Calculated properties

r2SCAN+rVV10 gives polar orthorhombic (Pca21) HfO2 with Gd on 12.5% of the cation sites and compensating vacancies on 3.12% of the O sites (ε_biax = -2%, (111) film, one Hf28Gd4O62 SQS, monodomain, axes: 1 long, 3 along P (P = 0 in fluorite)) an e33 (clamped-ion) of 0.49 C m⁻², an e33 − e33^(0), with e33^(0) the clamped-ion term of -1.66 C m⁻² and a clamped-ion elastic stiffness constant c33 of 450 GPa.
r2SCAN+rVV10 predicts that Ge-substituted Pca2₁ Hf0.25Zr0.75O2, 6.25% of cation sites (at zero stress, single quasirandom Zr23Hf7Ge2O64 supercell without domain walls, tensor axes: 1 long axis, 3 along P (P = 0 in fluorite)) has an e33 (clamped-ion) of 0.59 C m⁻², an e33 − e33^(0), with e33^(0) the clamped-ion term of -2.42 C m⁻² and a clamped-ion elastic stiffness constant c33 of 440 GPa.
r2SCAN+rVV10 gives polar orthorhombic (Pca21) ZrO2 with Gd on 6.25% of the cation sites and compensating vacancies on 1.56% of the O sites (ε_biax = -1%, (001) film, one Zr30Gd2O63 SQS, monodomain, axes: 1 long, 3 along P (P = 0 in fluorite)) (remark: functionals disagree widely) an e33 (clamped-ion) of 0.63 C m⁻² and an e33 − e33^(0), with e33^(0) the clamped-ion term of -1.46 C m⁻².
r2SCAN+rVV10 predicts that polar orthorhombic (Pca21) ZrO2 with Mn on 6.25% of the cation sites and compensating vacancies on 3.12% of the O sites (at zero stress, single quasirandom Zr30Mn2O62 supercell without domain walls, tensor axes: 1 long axis, 3 along P (P = 0 in fluorite)) has an e33 (clamped-ion) of 0.58 C m⁻², an e33 − e33^(0), with e33^(0) the clamped-ion term of -1.88 C m⁻² and a clamped-ion elastic stiffness constant c33 of 406 GPa.
r2SCAN+rVV10 gives wurtzite Al0.75Sc0.25N with hafnium substituted on 6.25% of cation sites and a compensating cation-vacancy concentration of 2.08% of cation sites ((0001) film, -1% epitaxial strain, one Al32Sc12Hf3N48 SQS supercell, single-domain state) an e33 (clamped-ion) of -0.48 C m⁻², an e33 − e33^(0), with e33^(0) the clamped-ion term of 3.01 C m⁻² and a clamped-ion elastic stiffness constant c33 of 392 GPa.
r2SCAN+rVV10 predicts that HfO2 in the polar orthorhombic Pca2_1 structure with La replacing 6.25% and Sc replacing 6.25% of the cations, charge-balanced by vacancies on 3.12% of the O sites (at zero stress, single quasirandom Hf28La2Sc2O62 supercell without domain walls, tensor axes: 1 long axis, 3 along P (P = 0 in fluorite)) has an e33 (clamped-ion) of 0.53 C m⁻², an e33 − e33^(0), with e33^(0) the clamped-ion term of -2.02 C m⁻² and a clamped-ion elastic stiffness constant c33 of 428 GPa.
r2SCAN+rVV10 predicts that wurtzite AlN with Sc on 41.7% of the cation sites, with the dopants confined to every second basal plane (stress-free, Al28Sc20N48 cell, single domain) has an e33 (clamped-ion) of -0.58 C m⁻², an e33 − e33^(0), with e33^(0) the clamped-ion term of 2.55 C m⁻² and a clamped-ion elastic stiffness constant c33 of 343 GPa.
r2SCAN+rVV10 gives C-substituted Pca2₁ Hf0.5Zr0.5O2, 3.12% of cation sites (at zero stress, single quasirandom Zr16Hf15CO64 supercell without domain walls, tensor axes: 1 long axis, 3 along P (P = 0 in fluorite)) an e33 (clamped-ion) of 0.60 C m⁻², an e33 − e33^(0), with e33^(0) the clamped-ion term of -1.77 C m⁻² and a clamped-ion elastic stiffness constant c33 of 447 GPa.